{"formula": "O diffusion along the coincidence interface of Cu(111) with Ta-terminated trigonal Ta2N(0001)", "case": "surface cell ratio 13:9, misorientation 13.9°, ε1 = -1.2% and ε2 = -1.2% in Ta2N", "xc": "PBEsol", "remark": "the same calculation in r2SCAN missed its lab check; an idealized interface", "relative energy of substitutional O, referenced to the most stable O state there [eV]": 0.12, "interstitial O energy relative to the most stable O site there [eV]": 0.00}
{"formula": "alpha-Sb2Te3", "case": "B substitutional on Te, 6c Wyckoff site, 3 Sb neighbors, mean distance 3.00 Å", "xc": "r2SCAN+rVV10", "distance between B and its nearest neighbor Sb in the -1 charge state [angstrom]": 2.31, "off-center displacement of B (charge state -1) [angstrom]": 2.09, "distance between B and its nearest neighbor Te in the -3 charge state [angstrom]": 2.30, "off-center displacement of B (charge state -3) [angstrom]": 1.91}
{"formula": "acetic acid-induced Si–O scission in SiF3-OSi(OH)3 (a cluster mimicking SiO2) in aqueous medium", "case": "with 3 extra explicit water molecules and 1 M etchant, via an associative route other than the lowest route identified", "xc": "ωB97M-V/SMD//B3LYP-D4", "remark": "this method missed its lab check", "ΔG‡ at 25 °C (maximum rise in G from the reactants or any prior minimum) [kJ/mol]": 55.9}
{"formula": "uncovered (100) face of Si0.5Ge0.5, reconstructed into asymmetric dimers with primitive (2×2) periodicity", "case": "surface Si atom (bonded to 2 Si and Ge, and to Cl of the adsorbate; 0.7 Å below the adsorbate-free surface's top heavy atom) beside intact adsorbed HfCl4, areal coverage of 0.82 per square nanometer", "xc": "HSE06 ΔSCF on r2SCAN+rVV10 geometries", "remark": "its lab check passed, but had no case like this; one random arrangement of the alloy", "Si 2p3/2 core-level binding energy (CLBE, from the surface's pre-adsorption vacuum level, aligned to one measured peak) [eV]": 104.97, "silicon 2p3/2 core-electron binding energy shift (ΔCEBE) from the same level in the substrate [eV]": 0.75}
{"formula": "pre-reaction complex of the gas-phase ligand exchange GaF3 + SiCl(CH3)3 → GaClF2 + SiF(CH3)3", "case": "singlet state", "xc": "ωB97X-D3(BJ)", "gallium–fluorine distance for the bond that the reaction cleaves [angstrom]": 1.76, "Ga-F Mayer bond order (bond broken by the reaction)": 0.92, "silicon–chlorine distance for the bond that the reaction cleaves [angstrom]": 2.17, "Si-Cl Mayer bond order (bond broken by the reaction)": 0.81, "r(Ga–Cl) for the bond made in the reaction [angstrom]": 2.38, "bond order (Mayer) of the Ga–Cl bond formed on going from reactants to products": 0.46}
{"formula": "slab of hexagonal wurtzite Al0.86Sc0.14N(0001) in contact on both sides with the (0001) surface of short-circuited titanium electrodes", "case": "thickness: 8 cation planes, alloy ordering: zigzag chains of the minority cation, electrodes: hcp Ti strained to the film, domain state: single", "xc": "r2SCAN+rVV10", "remark": "the same calculation in HSE06 missed its lab check; an interface reacted", "n-type Schottky barrier with polarisation pointing away from the interface [eV]": 0.80, "n-type Schottky barrier with polarisation pointing towards the interface [eV]": 1.93, "hole Schottky barrier height with polarization pointing away from the interface [eV]": 3.11, "Φ_p (P pointing toward the interface) [eV]": 1.98}
{"formula": "anatase TiO2", "sg": "I41/amd", "case": "interstitial Pt, in the lowest form on its migration path", "xc": "r²SCAN", "remark": "not checked against measurements", "ΔV_rel (q = +2, E_F = E_V) [Å^3]": 11.1, "relaxation volume for q = +2, E_F at the CBM [Å^3]": 10.0}
{"formula": "wurtzite Al0.67Sc0.33N(0001) film sandwiched between two Pt(111) electrodes under short-circuit boundary conditions", "case": "8 cation planes, zigzag-chain ordering, coherently strained fcc Pt, abrupt single-domain, W-substituted first electrode plane at the top interface, P toward the top interface", "xc": "PBEsol on r2SCAN+rVV10 geometries", "remark": "not checked against measurements; an electrode reconstructed", "out-of-plane electric field E_film (negative if opposed to the polarization P) [MV/cm]": -1.4}
{"formula": "Ir", "sg": "Fm-3m, cubic", "case": "random distribution of In on the Ir sublattice, defect-to-lattice-site ratio 2.9:100", "xc": "r2SCAN on PBEsol geometries", "rough proportion of the projected density of states (PDOS) at the Fermi energy due to iridium [%]": 99, "rough proportion of the projected density of states (PDOS) at the Fermi energy due to indium [%]": 1}
{"formula": "a 4-atom Re cluster on monolayer 1T-HfS2", "case": "lowest form found, unreacted with the surface", "xc": "r2SCAN+rVV10", "remark": "this method missed its lab check; rests on an intact structure that is metastable against reacting with the surface", "energy gain per atom on clustering of isolated adatoms (positive if clustering is favorable) [eV]": 0.73, "E_form per atom (vs. bulk metal) [eV]": 3.38, "average energy per atom needed to remove all atoms of the cluster from the surface to vacuum as free atoms [eV]": 4.58, "fragmentation energy into adsorbed clusters of 2 and 2 atoms [eV]": 3.58}
{"formula": "wet-etch step in which aqueous HF2⁻ breaks the Si-O bond of the SiO2 cluster model SiF3-OSi(OH)3", "case": "without additional explicit water molecules, etchant 1 mol L⁻¹, associative route", "xc": "B3LYP-D4/C-PCM", "remark": "this method missed its lab check; with so few waters the barrier may be far off", "free energy difference at 25 °C between the two points that fix the ωB97M-V barrier (upper minus lower) [kJ/mol]": 74.3}
{"formula": "Si-I", "case": "C–Pt complex (C_i–Pt_Si), μ_tot(q = 0) = 0 μB, μ_tot(q = -1) = 1 μB, q = -1 in a metastable atomic configuration", "xc": "HSE06", "remark": "the same atoms are lower as another defect; the spin is unsure; such energies were too low in their lab check", "photon energy of vertical emission on electron capture at charge 0, if radiative [eV]": 0.33, "vertical electron photoionization energy of the defect in charge state -1 [eV]": 0.46, "vertical emission energy for recombination of a valence band hole with the defect in charge state -1 [eV]": 0.69, "vertical excitation energy from the VBM to the defect level, initial charge state 0 [eV]": 0.81}
{"formula": "CaF2", "sg": "Fm-3m", "case": "vacancy of Ca next to interstitial F, charge -1, C3v symmetry", "xc": "RPBE at r2SCAN's lattice", "remark": "the structure may be metastable in r2SCAN", "d(F–F) at the defect [angstrom]": 1.440}
{"formula": "WOF4* → WF4* + O* over Si-terminated tetragonal WSi2(112) in the presence of 3.2 N(CH3)2 per nm²", "case": "in-plane cell area 1.24 nm²", "xc": "harmonic transition-state theory on optB88-vdW//rev-vdW-DF2", "remark": "the same calculation in rev-vdW-DF2 missed its lab check on clean surfaces' barriers; the barrier may be too high, as the path starts above the reactants' lowest state; the surface itself rearranges; a lower path, on which other bonds change too, may exist; any barrier to entering the layer is left out; only an estimate, as no saddle converged; may be too fast, as any rise to the separated fragments isn't counted; further bonds break past the saddle", "base-10 logarithm of the reaction probability per incident gas molecule at 300 °C, if not blocked by the layer": -4.7}
{"formula": "interstitially incorporated Si in amorphous Ta2N", "case": "starting positions at the largest voids, after relaxation, mean over sites", "xc": "r²SCAN", "remark": "this method missed its lab check; a learned potential made the glass; the glass settled further at some sites; an estimate, as the glass settled further at some sites; single hops understate the barrier to diffusion", "E_sol(TS) of the lowest-barrier hop, ref. bulk Si [eV]": 1.81}
{"formula": "gaseous AlHPh", "case": "name: hydrido(phenyl)aluminium", "xc": "G0W0@ωB97X-D3(BJ)//ωB97X-D3(BJ)", "remark": "not checked against measurements", "binding energy of the occupied level numbered 13 from the HOMO, degenerate sets counted once [eV]": 15.5, "binding energy of the occupied level numbered 14 from the HOMO, degenerate sets counted once [eV]": 17.2, "binding energy of the occupied level numbered 15 from the HOMO, degenerate sets counted once [eV]": 19.4, "binding energy of the occupied level numbered 16 from the HOMO, degenerate sets counted once [eV]": 23.4, "binding energy of the occupied level numbered 17 from the HOMO, degenerate sets counted once [eV]": 26.2}